Simulation summary

AgCa(001) slab (Cmcm), 4.6 Å thick film by MACE-MPA-0 (machine-learned potential) → surface energy 0.60 J/m²
BaFe2P2 (I4/mmm), (100) surface, 7.6 Å film by revPBE (remark: doubtful: it includes the strain energy of another functional's geometry) → surface energy 1.36 J/m²
ZnMgSSe(11$\bar{2}$0) slab (P3m1), 8.0 Å thick film by SevenNet-0 (machine-learned potential) → surface energy 0.42 J/m²
Ta$_2$O$_5$(010) slab (Cmmm), 6.5 Å thick film by DFT-r2SCAN (remark: doubtful: it includes the strain energy of another functional's geometry) → surface energy 0.82 J/m²